Calculated properties

| Compound | Symmetry | Functional | Remark | Formation energy [eV per atom] |
|---|---|---|---|---|
| CoAu5Al2Bi2 | P3m1 | r²SCAN | - | 0.01 |
| SiSb4S7 | #164 | r²SCAN | doubtful: it includes the strain energy of another functional's geometry | -0.17 |
| K2Pd | #191 | PET-OMAD-S (machine-learned potential) | - | 0.30 |
| Y6AgIn5 | #65 | PBEsol | - | -0.52 |
| AgNi2InSb | P3m1 | r²SCAN | - | -0.10 |
| Mg2La3LuO8 | Amm2 | PBEsol | - | -3.21 |
| AgAuO2 | #63 | optB86b-vdW | doubtful: it includes the strain energy of another functional's geometry | -0.09 |
| ScHfLuTi5 | #38 | mBEEF | doubtful: it includes the strain energy of another functional's geometry | 0.09 |
| ZrPtS4 | #109 | PET-MAD-S 1.6 (machine-learned potential) | - | -0.85 |
| In2SnTe | #122 | HSE06 | doubtful: it includes the strain energy of another functional's geometry | -0.21 |
| MgHgZn3Te5 | #44 | PBEsol | - | -0.42 |
| SbBS | #166 | HSE06 | doubtful: it includes the strain energy of another functional's geometry | 0.50 |